DFT results

amorphous InGaZnO4 of low density (5.53 g/cm³), O atom (bonded to 1 Ga and 2 Zn at 1.83 to 1.88 Å), defect-free, quenched sample 4 by HSE06 on r2SCAN geometries (remark: such values missed their lab check; a learned potential made the glass) -> ¹⁷O quadrupole coupling constant (C_Q) 4.01 MHz